compound  symmetry  system  theory  result
B1 Na5 Pt3  P-62m  -  r²SCAN  minimum ħω_p over polarizations 2.59 eV; α<sub>sol</sub> (flat surface) 46 %; −ε<sub>1</sub>/ε<sub>2</sub> at 633 nm 0.11; optical reflectivity at a wavelength of 633 nm 55 %; luminous transmittance in daylight (10 nm film) 35 %; ΔR between polarizations at 633 nm 12 points
Au1 Li1 Zn2  Fm-3m  -  r²SCAN  minimum ħω_p over polarizations 8.96 eV; α<sub>sol</sub> (flat surface) 17 %; −ε<sub>1</sub>/ε<sub>2</sub> at 633 nm 3.93; optical reflectivity at a wavelength of 633 nm 89 %; luminous transmittance in daylight (10 nm film) 49 %
Ta2Si2CN4  P-3m1  wavelength: 633, thickness: 10  r²SCAN  minimum ħω_p over polarizations 0.28 eV; energy width ΔE of the transparent range above the lowest plasmon resonance 0.00 eV; optical reflectivity at a wavelength of 633 nm 30 %; −ε<sub>1</sub>/ε<sub>2</sub> at 633 nm 0.00; CIE 1976 lightness (L*) 56; color coordinate a* 4
Mo1 Si1  Pm-3m  wavelength: 633, thickness: 10  PBEsol  minimum ħω_p over polarizations 7.97 eV; middle principal plasma frequency normalised by the highest 1; energy width ΔE of the transparent range above the lowest plasmon resonance 0.00 eV; optical reflectivity at a wavelength of 633 nm 84 %; −ε<sub>1</sub>/ε<sub>2</sub> at 633 nm 2.07; CIE 1976 lightness (L*) 91